Calculated properties

According to r2SCAN, TlSbTe₂ [#166] has a magnetic moment of 0.00 μB per atom.

At the r²SCAN+D4 level, ThSbTe [#129] shows a magnetic moment of 0.00 μB per atom.